Calculations on MgHgTe2 in R3m with r2SCAN+rVV10 yield an average self-force constant of Mg of 79 N/m, an average self-force constant of Hg of 63 N/m and an average self-force constant of Te of 98 N/m.